[r2SCAN+rVV10] Sr2CdSbP (space group Cmc2_1): static k value = 16